Simulation summary

compound  space group  theory  remark  formation energy [eV/atom]
ordered NiGe0.5Si0.5  P2_1/m  PBEsol  doubtful: it includes the strain energy of another functional's geometry  -0.45